First-principles data

Formula, Symmetry, Case, lab value, Functional, Remark, Result
AuAl, R-3m, -, -, SevenNet-0 (machine-learned potential), -, shear modulus (Hill average) 15.86 GPa; Young's modulus (Hill average) 45.51 GPa; elastic constant C11 118.8 GPa; elastic constant C12 104.9 GPa; elastic constant C13 110.5 GPa; elastic constant C33 202.8 GPa
B3N2P, P3m1, -, -, PET-OMat-S (machine-learned potential), -, bulk modulus 246 GPa
wurtzite AlN, "P63mc, no. 186", "+1.5% biaxial strain in the (0001) plane, other dimensions held", -, PET-OMAD-S+D3(BJ) (machine-learned potential), -, "energy relative to the unstrained cell 7.165 meV/atom; mean in-plane stress, positive in tension 7.188 GPa"
ThNi2P2, "P4/nmm, no. 129", "+2.25% biaxial strain in the (100) plane, other dimensions held", -, r²SCAN+rVV10, -, density of states within about 0.2 eV of the Fermi level 0.430 states/eV per atom
GeSi2O6, C222, "+3% uniaxial strain along [001], other dimensions held", -, HSE06@PBE, -, calculated smallest direct gap 6.351 eV
PtPdSi2, "P21/m, no. 11", -1.2% uniaxial strain along [001], -, DFT-PBEsol, -, volume 15 Å³/atom
hexagonal GeO2, -, +1.5% uniaxial strain along [1-100], "unstrained GeO2 (hexagonal quartz-like, P3121): density = 4.28 g/cm³; unstrained GeO2 (low-quartz structure, hexagonal, P3121): a = 4.97, c = 5.65 Å", DFT-PBEsol, -, lattice constant a 5.038 Å; lattice constant c 5.678 Å; density 4.220 g/cm³; mean distance to the nearest neighbour 1.752 Å; shortest distance from Ge to its first shell of neighbours 1.751 Å; longest distance from Ge to its first shell of neighbours 1.759 Å
In2SbAs, "P-4m2, no. 115", -, -, DFT-PBE, without LO-TO splitting, highest zone-center phonon 184 cm-1
ScAl3C3, "P63/mmc, no. 194", "+2.25% biaxial strain in the (0001) plane, other dimensions held", -, DFT-PBEsol, -, lowest optical phonon at the zone centre (negative if imaginary) -28.25 cm⁻¹
Cd4SeTe3, "P-4m2, no. 115", -, -, HSE06@PBE, -, calculated band gap 1.3 eV
Ga6PAs2Sb3, "Pm, no. 6", "+1% uniaxial strain along [010], other dimensions held", -, PET-OMat-S (machine-learned potential), -, "energy relative to the unstrained cell 0.820 meV/atom; uniaxial stress, positive in tension 0.977 GPa"
LaBiAl2O6, "P42/mcm, no. 132", -, -, DFT-PBE, -, density 7.436 g/cm³; mean distance to the nearest neighbour 2.039 Å; lattice constant a 5.373 Å; lattice constant c 7.702 Å
VMoCo2Si2, "Pmn21, no. 31", "+1.5% biaxial strain in the (001) plane, other dimensions held", -, PET-MAD-S 1.6 (machine-learned potential), -, "energy relative to the unstrained cell 8.394 meV/atom; mean in-plane stress, positive in tension 7.212 GPa"
In3GaSe3S, "P3m1, no. 156", +1% biaxial strain in the (0001) plane, -, DFT (LDA), doubtful: the gap is so narrow that the bands may be inverted, electron effective mass 0.06 m_e
LaZnGa, "P-6m2, no. 187", -, -, DFT-PBE, -, volume 24 Å³/atom
GeSb2SeTe3, Imm2, -, -, PET-OMat-S (machine-learned potential), without LO-TO splitting, highest zone-center phonon 210 cm-1
Pb2Ge2Se2TeS, "P4/mmm, no. 123", on the lattice of Pb2Sn2Se2TeS, -, rSCAN, -, calculated band gap 0.0 eV
SnHfS4, "Cmmm, no. 65", -, -, DFT-r2SCAN, -, density of states within about 0.2 eV of the Fermi level 0.031 states/eV per atom
In3Ga4P7, R3m, -1.5% biaxial strain in the (0001) plane, -, PET-OMat-S (machine-learned potential), -, volume 23 Å³/atom
TiHfCN, "P4/mmm, no. 123", +0.8% uniaxial strain along [001], -, PET-OMAD-S (machine-learned potential), without LO-TO splitting, highest zone-center phonon 629 cm-1
SrPbP, "P-6m2, no. 187", -, -, SCAN, -, density of states within about 0.2 eV of the Fermi level 0.276 states/eV per atom; mean Fermi velocity 7.449 10⁵ m/s
CoPtSi4, R-3m, on the lattice of CoNiSi4, -, DFT-r2SCAN, -, density of states within about 0.4 eV of the Fermi level 0.162 states/eV per atom
Mg3CdZn2O6, "P3m1, no. 156", "+1% uniaxial strain along [11-20], other dimensions held", -, DFT-PBE, -, mean distance to the nearest neighbour 2.016 Å; shortest distance from Cd to its first shell of neighbours 2.166 Å; longest distance from Cd to its first shell of neighbours 2.274 Å
Al2PAs, "R3m, no. 160", -1.5% uniaxial strain along [11-20], -, HSE06@PBE, -, calculated smallest direct gap 2.864 eV